Formula; Space group; Functional; Remark; Undoped Seebeck coefficient (600 K) [μV/K]; Undoped Seebeck coefficient (900 K) [μV/K]
Ba3Zr2S7; I4/mmm; r2SCAN + spin-orbit coupling; The undoped crystal's own electrons and holes change the coefficient by 10 μV/K or more up to 10¹⁸ per cm³ at 600 K and up to 10¹⁹ at 900 K, and the second set's often at heavier doping and lower temperature too. Those values, of which some even have their sign reversed, hang on the gap, and on giving electrons and holes the same relaxation time. r2SCAN usually makes a gap too narrow. HSE06 gives these bands a gap of 1.24 eV; -530; -376